{"compound": "Ni2Co7", "space_group": "Immm", "method": "GGA-PBEsol", "E_f [eV/atom]": 0.0}
{"compound": "HgPbSe2", "space_group": "#115", "method": "GGA-PBEsol", "E_f [eV/atom]": -0.2}
{"compound": "Mg3LiCu2", "space_group": "#123", "method": "GGA-PBEsol", "E_f [eV/atom]": -0.1}
{"compound": "Ni5Sn", "space_group": "Cmmm", "method": "MACE-MPA-0 (machine-learned potential)", "E_f [eV/atom]": -0.1}
{"compound": "Pt8Ge", "space_group": "#139", "method": "GGA-PBEsol", "E_f [eV/atom]": -0.1}
{"compound": "TiNb2WSe8", "space_group": "Pmm2", "method": "r²SCAN+D3(BJ)", "E_f [eV/atom]": -0.9}
{"compound": "Cd4SnTe5", "space_group": "#44", "method": "GGA-PBEsol", "E_f [eV/atom]": -0.3}
{"compound": "In5PAs4", "space_group": "#166", "method": "HSE", "remark": "doubtful: it includes the strain energy of another functional's geometry", "E_f [eV/atom]": -0.1}
{"compound": "Cd2HgMgTe4", "space_group": "Cm", "method": "HSE", "E_f [eV/atom]": -0.6}
{"compound": "AgCu4NiIn2", "space_group": "Pm", "method": "GGA-PBEsol", "E_f [eV/atom]": 0.0}
{"compound": "Ta2SnS2Se4", "space_group": "P3m1", "method": "TPSS", "remark": "doubtful: it includes the strain energy of another functional's geometry", "E_f [eV/atom]": -0.6}
{"compound": "Rb3NiH6", "space_group": "#225", "method": "AM05", "E_f [eV/atom]": -0.2}